Calculated properties

r2SCAN-D4//ωB97X-D3(BJ) gives gaseous Sb(NMe2) (name: (dimethylamido)antimony) (remark: not checked against measurements; a ground state's spin is unsure) a vertical ionisation energy (VIE) of 6.88 eV, an adiabatic IP of 6.83 eV, a vertical electron affinity of 0.88 eV and an adiabatic electron affinity (EA_a) of 1.00 eV.

HSE06 predicts that interstitial Ti in GeSi3 [P-4m2] (an ordered alloy) (remark: a lower state may be missing; less sure for a partly filled d or f shell; a charge may not be stable; this method missed its lab check) has a transition level ε(2+/+) measured from the VBM of 0.11 eV and a transition level ε(2+/+) measured down from the CBM of 0.81 eV.

r2SCAN gives an In atom (bonded to 5 O; 2.94 Å from the defect) at interstitial H (charge -1; as a hydroxyl; nearest metals Ga at 2.4 Å, Ga at 2.4 Å, Ga at 2.6 Å, In at 2.9 Å and In at 3.1 Å) in indium gallium oxide (amorphous, 1 In per 1 Ga) (remark: such values missed their lab check, which had only other elements; a learned potential made the glass; it may ionize in a larger cell; metals trap two of the electrons, and in HSE06 such forms are almost never as stable as charge +1; includes a lasting rearrangement of the glass) a ¹¹⁵In quadrupole coupling C_Q (eQV_zz/h) of -348 MHz and a η (EFG) of 0.61.

r2SCAN+rVV10 gives the band of the bend of OH bonded to two Hf (mixed with the W-O stretch of O bonded to W; the highest in wavenumber of 4 such; one mode per cell) at the reacting site after the step O-H* + WF6 → O-WF5* + HF on hydroxylated m-HfO$_{2}$(-111) (2.3 terminal OH and 2.3 μ-OH per nm²) (1.3 nm² surface cell) (remark: such values missed their lab check in r2SCAN+rVV10; the product may have lower forms) a harmonic frequency ω of 993 cm^-1 and a harmonic frequency ω of the deuterated analog (D for H) of 731 cm^-1.